At the PET-OMat-S (machine-learned potential) level, YAuAg (space group Cmcm) shows a heat of formation of -0.6 eV atom⁻¹.
At the HSE06 level, AgRhCo4Al6 (space group I4/mmm) shows a heat of formation of -0.5 eV atom⁻¹.